Computed values

In dangling-bond defect (two In–P back bonds, one In–O) in the interfacial region of Al2O3 on In-terminated InP(001), 0.5 Å into the InP from interface 1, the upper cation-terminated (001) face of InP against Al2O3, total charge -1, reaction: In-H + H in a bond of the channel → bare In + H2; r2SCAN + harmonic transition-state theory (remark: one path at one site in one model; the bonds that change differ from those named; only H's modes are counted, with one too many at the saddle; no tunnelling; not checked against measurements); forward-rate isotope ratio, H over D, at T = 125 °C 2.3; forward-rate isotope ratio, H over D, at T = 400 °C 1.5; KIE (k_H/k_D) of the reverse reaction at 125 °C 2.8; KIE (k_H/k_D) of the reverse reaction at 400 °C 1.9
splitting of chemisorbed CHCHCCHCH into adsorbed CHCHCCHC and a hydrogen adatom on Al-terminated NiAl(100); harmonic transition-state theory on r2SCAN+rVV10//rev-vdW-DF2 (remark: the same calculation in rev-vdW-DF2 missed its lab check on barriers); log₁₀ of the forward rate constant k_f (s⁻¹) at 200 °C -8.4; log₁₀ of the forward rate constant k_f (s⁻¹) at 300 °C -4.6; log₁₀ of the forward rate constant k_f (s⁻¹) at 400 °C -1.9; log10 of the backward rate constant in site⁻¹ s⁻¹ at 300 °C and unit coverages 2.7
bare amorphous Al2O3, Si atom (bonded to 3 C and Cl) of intact adsorbed SiMe3Cl, coverage 0.90 per nm²; HSE06 ΔSCF on r2SCAN+rVV10 geometries (remark: its lab check passed, but had no case like this; one small patch, and a learned potential made the glass; at best metastable, as a reacted form is lower); Si 2p3/2 core ionization energy (relative to the vacuum level of the surface with no adsorbate, calibrated using one experimental peak) 107.54 eV
the second transition state in the aqueous cleavage of the Si-O bond of Si(OH)3-OGe(OH)3 (a cluster model of SiGe's oxide) by H2PO4⁻, 3 further explicit waters, etchant at 1 mol/L, associative path; at this point: Si-O breaks and 2 H transfers; ωB97M-V/SMD//B3LYP-D4; Wiberg bond order (WBO) of the silicon–oxygen bond to the leaving group 0.42; intrinsic atomic orbital partial charge on the central silicon atom 1.87 e; IAO partial charge of the leaving oxygen atom -0.89 e